Within rVV10, Ga₃AlSe₄ [P3m1] is found to have an elastic stiffness c13 of 11.77 GPa, an elastic stiffness c33 of 38.49 GPa, an elastic stiffness c44 of 8.42 GPa and a Poisson's ratio (Voigt–Reuss–Hill average) of 0.266.
BaScIrO₆ [P312] was studied in DFT-PBEsol, where its elastic stiffness c13 equals 55.77 GPa, its elastic stiffness c33 equals 92.82 GPa, its elastic stiffness c44 equals 31.73 GPa, its maximum site-projected spin moment equals 0.817 μ_B, its Poisson's ratio (Voigt–Reuss–Hill average) equals 0.338 and its polycrystalline P-wave velocity equals 4.699 km/s.
PdNi₄ [I4/m] was studied in DFT-PBEsol, where its elastic stiffness c13 equals 185.3 GPa, its elastic stiffness c33 equals 291.4 GPa, its elastic stiffness c44 equals 127.2 GPa, its maximum site-projected spin moment equals 0.692 μ_B, its Poisson's ratio (Voigt–Reuss–Hill average) equals 0.319 and its polycrystalline P-wave velocity equals 5.837 km/s.
ZrBi [P4/nmm] was studied in SG4, where its elastic stiffness c13 equals 54.08 GPa, its elastic stiffness c33 equals 132.9 GPa, its elastic stiffness c44 equals 42.06 GPa, its Poisson's ratio (Voigt–Reuss–Hill average) equals 0.268, its polycrystalline P-wave velocity equals 3.813 km/s and its aggregate shear-wave velocity VS equals 2.146 km/s.
SrNiH₆ [R-3m] was studied in DFT-PBEsol, where its elastic stiffness c13 equals 25.60 GPa, its elastic stiffness c33 equals 63.66 GPa, its elastic stiffness c44 equals 24.63 GPa, its Poisson's ratio (Voigt–Reuss–Hill average) equals 0.240, its polycrystalline P-wave velocity equals 4.619 km/s and its aggregate shear-wave velocity VS equals 2.702 km/s.
Fe₃Al₂Ge [P6₃/mmc] was studied in DFT-PBEsol, where its elastic stiffness c13 equals 101.5 GPa, its elastic stiffness c33 equals 349.2 GPa, its elastic stiffness c44 equals 47.56 GPa, its maximum site-projected spin moment equals 1.519 μ_B, its Poisson's ratio (Voigt–Reuss–Hill average) equals 0.316 and its polycrystalline P-wave velocity equals 6.535 km/s.
Sb₄S₃SeTe₂ [R3m] was studied in r²SCAN+D3(BJ), where its elastic stiffness c13 equals 19.53 GPa, its elastic stiffness c33 equals 37.55 GPa, its elastic stiffness c44 equals 19.87 GPa and its Poisson's ratio (Voigt–Reuss–Hill average) equals 0.261.
Within DFT-PBEsol, PdAgSn₂ [P-3m1] is found to have an elastic stiffness c13 of 70.07 GPa, an elastic stiffness c33 of 147.1 GPa, an elastic stiffness c44 of 48.20 GPa and a Poisson's ratio (Voigt–Reuss–Hill average) of 0.381.
Fe₂Co₃Ge [P-3m1] was studied in DFT-PBEsol, where its elastic stiffness c13 equals 122.6 GPa, its elastic stiffness c33 equals 388.5 GPa, its elastic stiffness c44 equals 75.95 GPa, its maximum site-projected spin moment equals 2.796 μ_B, its Poisson's ratio (Voigt–Reuss–Hill average) equals 0.317 and its polycrystalline P-wave velocity equals 6.073 km/s.
Within DFT-PBEsol, CsLuTe₂ [R-3m] is found to have an elastic stiffness c13 of 19.77 GPa, an elastic stiffness c33 of 60.36 GPa, an elastic stiffness c44 of 21.25 GPa, a Poisson's ratio (Voigt–Reuss–Hill average) of 0.250, a polycrystalline P-wave velocity of 2.932 km/s and an aggregate shear-wave velocity VS of 1.692 km/s.
Within DFT-PBEsol, GdPd₂Si₃ [P6/mmm] is found to have an elastic stiffness c13 of 90.77 GPa, an elastic stiffness c33 of 273.1 GPa, an elastic stiffness c44 of 34.70 GPa, an ω_max(Γ) of the simulation cell of 403.4 cm^-1, a maximum site-projected spin moment of 6.908 μ_B and a Poisson's ratio (Voigt–Reuss–Hill average) of 0.367.
Within DFT (LDA), SnHgSe₂ [R3m] is found to have an elastic stiffness c13 of 8.43 GPa, an elastic stiffness c33 of 51.21 GPa, an elastic stiffness c44 of 11.15 GPa and a Poisson's ratio (Voigt–Reuss–Hill average) of 0.234.
Within DFT-PBEsol, Co₂NiCu₃ [P3m1] is found to have an elastic stiffness c13 of 112.0 GPa, an elastic stiffness c33 of 343.1 GPa, an elastic stiffness c44 of 58.97 GPa, a maximum site-projected spin moment of 1.656 μ_B, a Poisson's ratio (Voigt–Reuss–Hill average) of 0.329 and a polycrystalline P-wave velocity of 5.648 km/s.
Ir2NiO6 [P42/mnm] was studied in DFT-PBEsol, where its elastic stiffness c13 equals 182.1 GPa, its elastic stiffness c33 equals 509.3 GPa, its elastic stiffness c44 equals 102.1 GPa, its maximum site-projected spin moment equals 0.995 μ_B and its Poisson's ratio (Voigt–Reuss–Hill average) equals 0.340.
Within DFT-PBEsol, Fe3B2 [P4/mbm] is found to have an elastic stiffness c13 of 202.2 GPa, an elastic stiffness c33 of 335.4 GPa, an elastic stiffness c44 of 203.8 GPa, a maximum site-projected spin moment of 1.832 μ_B, a Poisson's ratio (Voigt–Reuss–Hill average) of 0.271 and a polycrystalline P-wave velocity of 7.695 km/s.
NaBeP [P-6m2] was studied in DFT-PBEsol, where its elastic stiffness c13 equals 5.51 GPa, its elastic stiffness c33 equals 73.93 GPa, its elastic stiffness c44 equals 13.47 GPa and its Poisson's ratio (Voigt–Reuss–Hill average) equals 0.233.
Within DFT-PBEsol, TaFe₄Al₃ [P4/mmm] is found to have an elastic stiffness c13 of 131.9 GPa, an elastic stiffness c33 of 344.2 GPa, an elastic stiffness c44 of 125.0 GPa, a maximum site-projected spin moment of 0.709 μ_B, a Poisson's ratio (Voigt–Reuss–Hill average) of 0.255 and a polycrystalline P-wave velocity of 6.623 km/s.
Ru₄FeIr₄ [I4/mmm] was studied in DFT-PBEsol, where its elastic stiffness c13 equals 224.7 GPa, its elastic stiffness c33 equals 540.5 GPa, its elastic stiffness c44 equals 269.7 GPa, its maximum site-projected spin moment equals 1.965 μ_B, its Poisson's ratio (Voigt–Reuss–Hill average) equals 0.233 and its polycrystalline P-wave velocity equals 6.093 km/s.
Within DFT-PBEsol, MnFe₂CoNi₂ [P4/mmm] is found to have an elastic stiffness c13 of 140.2 GPa, an elastic stiffness c33 of 293.8 GPa, an elastic stiffness c44 of 150.0 GPa, a maximum site-projected spin moment of 2.193 μ_B, a Poisson's ratio (Voigt–Reuss–Hill average) of 0.253 and a polycrystalline P-wave velocity of 6.008 km/s.
MoVS₃Te [P3m1] was studied in rVV10, where its elastic stiffness c13 equals 13.36 GPa, its elastic stiffness c33 equals 58.68 GPa, its elastic stiffness c44 equals 10.84 GPa, its maximum site-projected spin moment equals 0.797 μ_B and its Poisson's ratio (Voigt–Reuss–Hill average) equals 0.267.
Within DFT-PBEsol, Li₂MgZnN₂ [R3m] is found to have an elastic stiffness c13 of 63.99 GPa, an elastic stiffness c33 of 203.0 GPa, an elastic stiffness c44 of 103.5 GPa, a Poisson's ratio (Voigt–Reuss–Hill average) of 0.192, a polycrystalline P-wave velocity of 7.843 km/s and an aggregate shear-wave velocity VS of 4.845 km/s.
CaPb₂Te₃ [P-3m1] was studied in DFT-PBEsol, where its elastic stiffness c13 equals 33.90 GPa, its elastic stiffness c33 equals 63.82 GPa, its elastic stiffness c44 equals 39.17 GPa, its Poisson's ratio (Voigt–Reuss–Hill average) equals 0.261, its polycrystalline P-wave velocity equals 3.285 km/s and its aggregate shear-wave velocity VS equals 1.868 km/s.
Within DFT-PBEsol, TiTaCo₂ [P4/mmm] is found to have an elastic stiffness c13 of 168.2 GPa, an elastic stiffness c33 of 338.3 GPa, an elastic stiffness c44 of 85.92 GPa, a Poisson's ratio (Voigt–Reuss–Hill average) of 0.341, a polycrystalline P-wave velocity of 5.473 km/s and an aggregate shear-wave velocity VS of 2.686 km/s.
Within DFT-r2SCAN, Al₄NP₃ [R3m] is found to have an elastic stiffness c13 of 55.82 GPa, an elastic stiffness c33 of 228.0 GPa, an elastic stiffness c44 of 46.76 GPa, a Poisson's ratio (Voigt–Reuss–Hill average) of 0.296, an empirically estimated Vickers hardness of 7.268 GPa and a polycrystalline P-wave velocity of 8.152 km/s.